First-principles data

C substituting for Si at the Σ3 (111)[1-10] symmetric tilt grain boundary in diamond-cubic Si, charge 0, one solute atom per 1.16 nm²
functional: DD-PBE0
remark: not checked against measurements
E_seg,min (from a bulk Si substitutional site, negative if bound): 0.16 eV